First-principles data

Task: estimate the ωB97X-D3(BJ) result for gaseous IrCl(CO)3⁺ (doublet, cation of: tricarbonylchloroiridium).
Answer: Ir–Cl distance 2.247 Å, length of the shortest bond between central Ir and ligand C 1.952 Å, maximum centre-to-ligand Ir–C distance 1.992 Å, C-Ir-C bond angle (min.) 93 deg, largest angle subtended at Ir by two C atoms 174 deg and smallest ∠(C–Ir–Cl) 87 deg

Task: estimate the rev-vdW-DF2 result for SiH₂SiH₂ on the Ni/Si-terminated (111) surface of NiSi.
Answer: shortest interfacial Si–Ni bond, adsorbate Si to surface Ni 2.33 Å, shortest bond between an Si atom of the adsorbate and an Si atom of the surface 2.33 Å, maximum Si-H bond length within the adsorbate 1.50 Å and d(Si–Si) in the adsorbate 2.53 Å

Task: estimate the optB88-vdW//rev-vdW-DF2 result for the reaction Al(N(CH3)3)* → Al* + N(CH3)3* on Ru(0001) (remark: the same calculation in rev-vdW-DF2 missed its lab check).
Answer: activation energy from the adsorbed reactant 1.09 eV

Q: What does r2SCAN+rVV10 give for h-BN-like Al₀.₆₇Sc₀.₃₃N with 25% Ga substitution on the cation sublattice, layers constrained to be planar (unstressed, disorder represented by a single Al₂₀Sc₁₆Ga₁₂N₄₈ quasirandom cell)?
A: The a-axis length is 3.437 Å and the cell parameter c is 4.378 Å.

Task: estimate the LAK on r2SCAN geometries result for zinc-blende SiC (3C, F-43m) with 6.25% Te substitution on the Si sublattice (3.0×10²¹ dopants/cm³) (periodic dopants in charge state q = 0, undoped lattice parameters from r2SCAN, w/o SOC) (remark: not checked against measurements).
Answer: number of free electrons per dopant atom 2

Q: What does HSE06 on r2SCAN geometries give for an O atom (bonded to 1 In and 2 Ga; 2.76 Å from the defect) at interstitial H (charge -1; as a hydroxyl; nearest metals Ga at 2.5 Å, Ga at 2.5 Å, In at 2.5 Å, In at 2.6 Å and In at 2.7 Å) in amorphous ternary oxide containing indium and gallium in a mole ratio of 3 to 1 (remark: such values missed their lab check; a learned potential made the glass; metals trap two of the electrons, and in HSE06 such forms are almost never as stable as charge +1)?
A: The C_Q (e²qQ/h) of ¹⁷O is 5.94 MHz.

Q: What does optB88-vdW//rev-vdW-DF2 give for the reaction ScCp2* → Sc(Cp)* + (Cp)* on Al/Sc-terminated Al3Sc(111) (remark: this method puts whole depositions too far uphill)?
A: The ΔE of reaction with adsorbates at infinite separation is -0.05 eV.

Q: What does DFT-PBEsol give for diffusion of Rh-site Co via Rh vacancies in fcc Rh (path: the lowest for long-range travel) (remark: this method missed its lab check)?
A: The lowest principal value of the elastic dipole difference, saddle point minus orientation-averaged ground state (positive = expansive) is 0.0 eV, the ΔP_2 (ΔP_1 ≤ ΔP_2 ≤ ΔP_3), principal values of the saddle-point elastic dipole minus the orientation-averaged ground-state dipole, positive = expansive is 0.7 eV and the largest eigenvalue of ΔP_ij = P_ij(saddle) − ⟨P_ij(ground state)⟩ averaged over orientations (positive for lattice expansion) is 11.2 eV.